Simulation summary

When Cd1 Mg2 Te6 Zn3 (P3m1) is calculated with mTASK, the mh* (harmonic average over directions) is 0.418 m₀.